Calculated properties

crystal	case	method	remark	result
oxygen vacancy with incorporated fluorine near the interface of amorphous SiO2 on amorphous InGaZnO4, model 2	6.4 Å into the a-InGaZnO4 from interface 2	HISS	one site in one model; includes a wider rearrangement of the stack; a lower structure may be missing; not checked against measurements	energy released on binding a free F atom, with the Fermi level at the valence-band maximum of amorphous InGaZnO4 1.39 eV; binding energy with respect to atomic F (positive = exothermic binding) at E_F = E_V + E_g/2 of amorphous InGaZnO4 3.17 eV; energy released on binding a free F atom, with the Fermi level at the conduction-band minimum of amorphous InGaZnO4 4.94 eV
substitutional W on an Ga site with added F near the amorphous Al2O3/amorphous InGaZnO4 interface	0.5 Å into the a-InGaZnO4 from interface 1	r²SCAN	one site in one model; includes a wider rearrangement of the stack; not checked against measurements	energy released on binding a free F atom, with the defect in charge state +2 both before and after 5.61 eV; energy released on binding a free F atom, with the Fermi level at the valence-band maximum of amorphous InGaZnO4 2.66 eV; binding energy with respect to atomic F (positive = exothermic binding) at E_F = E_V + E_g/2 of amorphous InGaZnO4 3.41 eV; energy released on binding a free F atom, with the Fermi level at the conduction-band minimum of amorphous InGaZnO4 4.17 eV